First-principles data

Within HSE, the (001) face of MnMoTeO6 (P2_12_12) (2 O termination above Mo, from the bulk band edges) is found to have an ionisation energy of 7.88 eV.

Within HSE, the (010) face of strontium orthoplumbate (Sr2PbO4) (Pbam) (Sr termination above O, from the bulk band edges) is found to have an ionisation energy of 5.11 eV.